DFT results

crystal, case, functional, remark, result
GaCBr, isolated sheet, r²SCAN+D3(BJ), doubtful, density of states within about 0.2 eV of the Fermi level 0.125 states/eV per atom
TaS2, sheet, PBE+D3(BJ), -, density of states within about 0.2 eV of the Fermi level 0.492 states/eV per atom
SiTe₂, "isolated sheet, two layers, parallel, Te over a deeper Te", DFT-LDA, -, density of states within about 0.2 eV of the Fermi level 0.445 states/eV per atom
HfSTe, "isolated sheet, two layers, parallel, Te over Hf", GGA-PBE, -, density of states within about 0.2 eV of the Fermi level 0.165 states/eV per atom
GeBi₂SeTe₃, "isolated sheet, two layers, parallel, Te over Se", rev-vdW-DF2, doubtful, density of states within about 0.2 eV of the Fermi level 0.084 states/eV per atom
Al₂GeI₂, "isolated sheet, two layers, parallel, I over I", r²SCAN+D3(BJ), -, density of states within about 0.2 eV of the Fermi level 0.185 states/eV per atom
SnSeTe, "isolated sheet, two layers, parallel, Te over Sn", revPBE+D3(BJ), -, density of states within about 0.2 eV of the Fermi level 0.386 states/eV per atom; binding energy of the two layers 0.570 J/m²
InPN₂, "isolated sheet, two layers, parallel, N over In", PBE+D3(BJ), -, density of states within about 0.2 eV of the Fermi level 0.217 states/eV per atom; binding energy of the two layers 0.369 J/m²
TiSe₂ (titanium selenide), "isolated sheet, two layers, parallel, Se over Ti", optB88-vdW, -, density of states within about 0.2 eV of the Fermi level 0.218 states/eV per atom; binding energy of the two layers 0.328 J/m²
GeGaSbTe₄, isolated sheet, DFT-LDA, -, density of states within about 0.2 eV of the Fermi level 0.557 states/eV per atom
NbSe2, "sheet, two layers, turned 180°, Se over Nb", r²SCAN, -, density of states within about 0.2 eV of the Fermi level 0.867 states/eV per atom
Ti2Te2P, "sheet, two layers, parallel, Te over P", DFT-LDA, -, density of states within about 0.2 eV of the Fermi level 0.471 states/eV per atom
NbSSe, "isolated sheet, two layers, turned 180°, Se over S", GGA-PBEsol, -, density of states within about 0.2 eV of the Fermi level 0.895 states/eV per atom
Bi₃N₄ (bismuth nitride), isolated sheet, DFT-LDA, -, density of states within about 0.2 eV of the Fermi level 0.620 states/eV per atom
ZrSeTe, "isolated sheet, two layers, turned 180°, Se over Zr", GGA-PBEsol, -, density of states within about 0.2 eV of the Fermi level 0.272 states/eV per atom
VSSe, "isolated sheet, two layers, parallel, Se over V", DFT-LDA, -, density of states within about 0.2 eV of the Fermi level 0.854 states/eV per atom; largest spin moment on one atom 0.001 μB
Pt₃Se₄Te₂, "isolated sheet, two layers, parallel, Se over Pt", DFT-LDA, doubtful, density of states within about 0.2 eV of the Fermi level 0.278 states/eV per atom
IrO2, "sheet, two layers, turned 180°, O over O", GGA-PBEsol, -, density of states within about 0.2 eV of the Fermi level 0.823 states/eV per atom
PtTe (platinum telluride), "isolated sheet, two layers, parallel, Te over Te", DFT-LDA, -, density of states within about 0.2 eV of the Fermi level 0.554 states/eV per atom; binding energy of the two layers 0.382 J/m²
ordered Zr₀.₅Ti₀.₅Br, isolated sheet, LDA (VWN), -, density of states within about 0.2 eV of the Fermi level 0.604 states/eV per atom
VTeSe, "sheet, two layers, turned 180°, Se over V", PBE+D3(BJ), doubtful, density of states within about 0.2 eV of the Fermi level 0.343 states/eV per atom; spin polarisation near the Fermi level -25.71 %
VS₂ (vanadium sulfide), "isolated sheet, two layers, turned 180°, S over S", DFT-LDA, -, density of states within about 0.2 eV of the Fermi level 0.963 states/eV per atom; largest spin moment on one atom 0.000 μB
Si, "isolated sheet, two layers, parallel, Si over Si", DFT-LDA, -, density of states within about 0.2 eV of the Fermi level 0.311 states/eV per atom; binding energy of the two layers 1.147 J/m²
TaSe₂ (tantalum selenide), "isolated sheet, two layers, parallel, Se over Se", GGA-PBE, -, density of states within about 0.2 eV of the Fermi level 0.796 states/eV per atom